Calculated properties

[r2SCAN, with a core hole] LaNiGe3 in I4mm, #107, element: Ni: site-averaged nickel 2p3/2 XPS binding energy calculated with a core hole = 853.08 eV, site-to-site spread in Ni 2p3/2 binding energy (max − min) = 0.00 eV